Calculated properties

Calculations on InBr2Cl (space group C2, No. 5) with optB88-vdW yield a highest Γ-point phonon frequency of the simulation cell of 249.9 cm^-1 and an enthalpy of mixing ΔH_mix from the C2/m end members InCl3 and InBr3 of 2.590 meV per atom.
Calculations on SrIrZnCd (space group Cm) with MACE-MPA-0 (machine-learned potential) yield a highest Γ-point phonon frequency of the simulation cell of 186.9 cm^-1 and an enthalpy of mixing ΔH_mix from the R3m end members SrIrZn2 and SrIrCd2 of 47.51 meV per atom.
With HSE06, we obtain for MgCd3S2Te2 (space group Amm2, No. 38) a highest Γ-point phonon frequency of the simulation cell of 301.4 cm^-1.
Calculations on InBr3 (space group C2/m, No. 12) with optB88-vdW yield a highest Γ-point phonon frequency of the simulation cell of 199.2 cm^-1.
Calculations on Hg4Si3GeSe4 (space group Cm, No. 8) with PBEsol yield a highest Γ-point phonon frequency of the simulation cell of 291.6 cm^-1.
Calculations on AgBiO2 (space group R-3m) with HSE06 yield a highest Γ-point phonon frequency of the simulation cell of 553.3 cm^-1.
With PBEsol, we obtain for Zn3HgS4 (space group P-43m) a highest Γ-point phonon frequency of the simulation cell of 314.8 cm^-1.
Calculations on CaPb4Se2S3 (space group C2/m, No. 12) with r²SCAN yield a highest Γ-point phonon frequency of the simulation cell of 206.7 cm^-1 and an enthalpy of mixing ΔH_mix from the I4/m end members CaPb4S5 and CaPb4Se5 of 7.580 meV per atom.
Calculations on CsKZnO2 (space group I4mm, No. 107) with r²SCAN yield a highest Γ-point phonon frequency of the simulation cell of 772.8 cm^-1.
With PBEsol, we obtain for BaCaScNbO6 (space group F-43m) a highest Γ-point phonon frequency of the simulation cell of 836.6 cm^-1.
With HSE06, we obtain for CdZn3SeS2Te (space group Cm) a highest Γ-point phonon frequency of the simulation cell of 282.8 cm^-1 and an enthalpy of mixing ΔH_mix from the Cm end members CdZn3S3Te and CdZn3Se3Te of 5.477 meV per atom.
With r²SCAN, we obtain for PtAlSn (space group F-43m, No. 216) a highest Γ-point phonon frequency of the simulation cell of 244.9 cm^-1 and an enthalpy of mixing ΔH_mix from the Fm-3m end members PtSn2 and PtAl2 of 4.815 meV per atom.
Calculations on Sr2SbAsH2 (space group Pm, No. 6) with GAM yield a highest Γ-point phonon frequency of the simulation cell of 1961 cm^-1.
With PBEsol, we obtain for Ca4ScGa5O13 (space group I-4) a highest Γ-point phonon frequency of the simulation cell of 738.0 cm^-1 and a Poisson's ratio νH in the Hill approximation of 0.339.
With PBEsol, we obtain for La6N2O2SeS3 (space group Cm) a highest Γ-point phonon frequency of the simulation cell of 526.1 cm^-1 and an enthalpy of mixing ΔH_mix from the C2/m end members La3NOS2 and La3NOSe2 of 9.067 meV per atom.
With PBEsol, we obtain for CuAu-ordered AlGaN2 (space group P-4m2, No. 115) a highest Γ-point phonon frequency of the simulation cell of 700.6 cm^-1 and an enthalpy of mixing ΔH_mix from the F-43m end members AlN and GaN of 1.484 meV per atom.